Calculated properties

We ran r2SCAN with HSE06 band edges on Sr on Pb's site in tetragonal PbTiO3 in P4mm (in the growth that favours it most, with chemical potentials relative to the elements of -4.52 eV for Sr and 0 eV for Pb) (remark: not checked against measurements) and found that its E_f(q = 0, EF = E_VBM) is 0.11 eV and its defect formation enthalpy with the Fermi energy at midgap is 0.11 eV.
When an adsorbed zinc cluster of 4 atoms on clean TiC(100) (prior to any reaction with the substrate) is calculated with RPBE (remark: the same calculation in r2SCAN+rVV10 missed its lab check), the energy of the heaped or upright form relative to the flat-lying form is 0.39 eV.
We ran r2SCAN+rVV10//rev-vdW-DF2 on the reaction CHCCHO* → CHCCO* + H* on Rh(100) (remark: not checked against measurements) and found that its ΔE_rxn (species adsorbed separately) is 0.03 eV.
When the Si–Si bond-breaking reaction of NH4⁺/F⁻ with SiH(SiH3)(OH)-SiH3, a cluster model for silicon, in water (explicit solvation by 3 extra waters, 1 molar etchant in preassociated form, associative channel) is calculated with ωB97M-V/C-PCM//B3LYP-D4 (remark: this method missed its lab check), the free energy of the product complex with respect to the isolated reactants at 25 °C is -73.7 kJ mol⁻¹.
We ran hybrid DFT (HSE06) on Be replacing Ga in GaN (charge 0, spin 1/2, about C3v symmetry, nucleus: N with 1 Be at 1.71 Å and 3 Ga at 1.95 to 1.97 Å, 3.31 Å from the atom with the most spin, mean of 3 alike) and found that its smallest-magnitude principal value of the ¹⁴N hyperfine tensor is 0.32 MHz, its intermediate-magnitude principal value of the ¹⁴N hyperfine tensor is 0.33 MHz, its ¹⁴N HFC tensor principal value of greatest magnitude is 3.61 MHz and its core polarisation term of the ¹⁴N isotropic HFCC is -1.00 MHz.
We ran HSE06+D3(BJ) on S-on-O substitution near the interface between an amorphous HfO2 overlayer and a WS2 monolayer (at a depth of 3.0 Å in amorphous HfO2 from interface 1, 3-fold coordinated by Hf) (remark: one site in one model; a metastable level; includes a wider rearrangement of the stack; not converged with the cell's size; this method missed its lab check) and found that its defect level (+4/+3) above the valence band edge of monolayer WS2 is 1.85 eV, its (+4/+3) defect level below EC of 1L WS2 is 0.22 eV, its (+4/+3) charge transition level above the VBM of amorphous HfO2 is 3.13 eV, its (+4/+3) charge transition level below the CBM of amorphous HfO2 is 2.43 eV, its defect level (+3/+2) above the valence band edge of monolayer WS2 is 0.12 eV and its (+3/+2) defect level below EC of 1L WS2 is 1.95 eV.
We ran DFT (r2SCAN) on H_i in a-Ga-Zn-O (Ga:Zn = 1:2) (156-atom supercell, sample 5, EF at the CBM, referenced to ½H2) (remark: a learned potential made the glass; the activation energy is too high, to judge by measurements) and found that its sum of the lowest formation energy and the long-range migration barrier, charge +1 is 0.51 eV.
We ran LAK on r2SCAN geometries on a Zn atom (bonded to 4 O; 2.60 Å from the defect) at interstitial H (charge -1; as a hydroxyl; nearest metals Zn at 2.3 Å, Zn at 2.5 Å, Zn at 2.5 Å, Zn at 2.6 Å and Ga at 2.9 Å) in a-InGaZnO (In:Ga:Zn = 1:1:4) (remark: such values missed their lab check; a learned potential made the glass; it may ionize in a larger cell; metals trap two of the electrons, and in HSE06 such forms are almost never as stable as charge +1; includes a lasting rearrangement of the glass) and found that its ⁶⁷Zn quadrupole coupling C_Q (eQV_zz/h) is -16.6 MHz.
When a (110) superlattice of perovskite SrTiO3 and SrZrO3 (1 and 3 cation planes in turn, stress-free, space group P21) is calculated with DD-PBE0 on r2SCAN+rVV10 geometries (remark: not checked against measurements), the calculated energy band gap is 5.1 eV.
We ran DFT (r2SCAN) on C on O's site next to interstitial Cu in α-quartz SiO2 in P3221 (net spin 1 μB at charge 0 and 0 μB at charge -1, in a metastable form at charge -1) and found that its configuration-coordinate difference ΔQ between the q = 0 and q = -1 equilibrium geometries is 2.16 amu^½ Å and its largest shift in atomic position between the relaxed 0 and -1 charge states is 0.26 Å.
We ran r2SCAN+rVV10//rev-vdW-DF2 on NiCl on Ni/Si-terminated NiSi(111) with 5.2 preadsorbed CH3 per nm² (slab cell with a surface area of 1.16 nm²) (remark: the same calculation in rev-vdW-DF2 missed its lab check on clean surfaces) and found that its energy of formation from Ni(s), HCl(g) and H2(g) is -1.22 eV and its coverage-induced change in adsorption energy from the clean surface (positive if weaker) is 0.83 eV.
We ran r2SCAN+rVV10 on an isolated slab with 8 metal-atom layers built from bulk ferroelectric Pca21 ZrO2 in the (101) orientation (polar axis ∥ c, double-sided H2O adsorption at 1 per 37 Å² per face) (remark: not checked against measurements; includes the effect of the field from its faces' net charge; it may have no barrier to the lower form; only metastable) and found that its excess stress per surface in the direction of the 5.06 Å cell edge (positive values tensile) is -2.88 N/m, its half the slab's total excess 2D stress perpendicular to the 5.06 Å lattice vector (tensile positive) is 0.85 N/m and its absolute in-plane excess shear stress per surface parallel to the 5.06 Å cell edge is 0.78 N/m.
We ran r2SCAN-D4//ωB97X-D3(BJ) on the gas-phase dissociative ionization e⁻ + IrCp(vtms)(CO) → IrCp(vtms)⁺ + CO + 2 e⁻ (vtms: vinyltrimethylsilane) (remark: not checked against measurements) and found that its thermochemical threshold at 0 K is 8.72 eV.
We ran RPBE + harmonic transition-state theory on rescaled r2SCAN geometries and vibrations on interstitial C diffusion in V2N in P-31m (kick-out path with C replacing lattice N, fastest axis [001]) (remark: not checked against measurements; the lowest interstitial has a host atom off its site, which may take a high barrier to reach; in the undisturbed crystal it would dissolve less, bind to vacancies more strongly and perhaps move faster; one saddle of the network is mostly a move of host atoms, with an assumed prefactor) and found that its log10 of the diffusion coefficient in m²/s at 100 °C is -40.2, its log10 of the diffusion coefficient in m²/s at 400 °C is -25.2, its log10 of the diffusion coefficient in m²/s at 800 °C is -18.3, its apparent activation energy of the diffusion coefficient at 400 °C is 2.48 eV and its log10 of the diffusion pre-exponential factor D0 (m²/s) at 400 °C is -6.6.
When wurtzite AlN with Li on 8.33% of the cation sites and Si on 16.7% of the cation sites (stress-free, one quasi-random Al36Si8Li4N48 cell, uniform polarization reversal through the layered hexagonal structure) is calculated with DFT (PBEsol) (remark: not checked against measurements), the polarization switching barrier is 219.0 meV per formula unit, the energy of the switched state referenced to the as-built state, dopants staying on the same sites is -2.8 meV per formula unit and the c-axis spontaneous polarization, half the polarization change on switching is 138.5 μC cm⁻².
When GaSb (F-43m) with Te on 6.25% of the Sb sites (1.1×10²¹ cm⁻³) (periodic array of neutral dopants, at the undoped r2SCAN+rVV10 lattice, no spin-orbit coupling) is calculated with DFT (r2SCAN) (remark: not checked against measurements), the doping-induced valence band edge shift (aligned at the host cores) is -0.126 eV, the remaining spectral weight at the top of the valence band is 98 %, the Te character of the VBM is 3.5 %, the change in CBM energy due to doping, with the host atom cores as reference is -0.147 eV, the Bloch character retained by the conduction band edge is 97 % and the projection of the CBM state onto Te is 3.1 %.
When a C atom (in C10H9Co2O4; bonded to 2 C and 2 Co) of reacted dicobalt hexacarbonyl tert-butylacetylene (split into C10H9Co2O4 (on Ir), 2 × CO (on Ir) and H (on Ir)) on bare Ir(111) (coverage 0.63 per nm²) is calculated with r2SCAN on r2SCAN+rVV10 geometries (remark: other products may be lower), the Bader charge on C in the ground state is -0.15 e, the q_Bader(C) with the core hole (hole charge included) is -1.08 e and the number of electrons gained by the adsorbate on core-hole formation from Bader analysis, which overestimates the charge transfer is 0.93.
When HF-induced splitting of In(OH)2(H2O)-AsH2 (InAs model cluster) at its In–As bond under aqueous conditions (explicit solvation by 6 further H2O, 1 mol dm⁻³ etchant, mechanism in which the metal first coordinates the new ligand) is calculated with ωB97M-V/SMD//B3LYP-D4 (remark: this method missed its lab check; includes the metal's uptake of water; the metal may hold too few waters), the electronic energy change on forming the reactant complex from the isolated reactants is -122.0 kJ mol⁻¹, the E(TS1) − E(separated reactants), H transfer is -19.8 kJ mol⁻¹, the electronic energy of the first intermediate relative to the separated reactants (with the bond whole and no new group other than water on the metal) is -59.8 kJ/mol, the ΔEel(TS2, In–F formation) vs. separated reactants is -41.2 kJ mol⁻¹, the second-intermediate electronic energy (bond not yet cleaved, incoming non-water group coordinated to the metal, zero at infinitely separated reactants) is -79.3 kJ mol⁻¹ and the electronic energy of the indium–arsenic bond cleavage transition state (TS3) referenced to the infinitely separated reactants is -60.4 kJ mol⁻¹.
We ran RPBE//r2SCAN+rVV10 on the reaction Mn* + PEt3(g) → Mn(PEt3)* at a top Mn atom (originally bonded to 5 Cl) on MnCl2(10-14) slab (1.58 nm² slab cell) (remark: not checked against measurements) and found that its energy change on ligand uptake is -0.41 eV.
When the gas-phase protolysis PtCl2(CO)2 + H2O2 → Pt(OOH)Cl(CO)2 + HCl is calculated with ωB97X-D3(BJ), the length of the reacting Pt–Cl bond in the first reactant is 2.28 Å, the MBO(Pt–Cl) for the reacting bond in the first reactant is 0.81, the Pt Hirshfeld charge (first reactant) is 0.33 e, the R_H–O (reacting bond in reactant 2) is 0.97 Å and the Mayer's bond order for the reacting hydrogen-oxygen bond in the second-listed reactant is 0.98.
We ran hybrid DFT (HSE06) on an N vacancy near the interface of SiO2 on the polar faces of Al0.25Ga0.75N (0.7 Å into the Al0.25Ga0.75N from interface 2, the N face, (000-1), of Al0.25Ga0.75N against SiO2, total charge +2, reaction: H in the N vacancy → the vacancy + H on a nearby anion) (remark: one path at one site in one model; may include a change elsewhere in the stack; the products have a lower arrangement; not checked against measurements) and found that its activation energy of the reverse reaction is 1.58 eV and its energy of the final state relative to the initial state is -0.05 eV.
We ran binary-encounter-Bethe (BEB) theory on Hartree-Fock orbitals with an ωB97M-V threshold on gaseous AsMe2(NEtMe) (name: (ethylmethylamino)dimethylarsine) (remark: not checked against measurements) and found that its electron-impact TICS at 50 eV is 19.3 Å², its electron-impact TICS at 70 eV is 20.3 Å², its electron-impact TICS at 100 eV is 19.6 Å², its electron-impact TICS at 200 eV is 15.3 Å², its electron-impact TICS at 500 eV is 8.88 Å² and its electron-impact TICS at 1000 eV is 5.35 Å².
When the surface dissociation step PH2* + * → PH* + H* on Co/Si-terminated CoSi2(110) is calculated with r2SCAN+rVV10//rev-vdW-DF2 (remark: the same calculation in rev-vdW-DF2 missed its lab check), the transition-state energy relative to the adsorbed reactant is 0.43 eV.
When Sc- and Mo-codoped o-Hf0.5Zr0.5O2 (Pca2₁), Sc at 12.5% and Mo at 6.25% of the cation sublattice (fully relaxed, single Hf13Zr13Sc4Mo2O64 SQS) is calculated with r2SCAN+rVV10, the volume per cation is 33.34 Å^3 and the ⟨δ_polar⟩ of the anions from fluorite sites is 0.266 Å.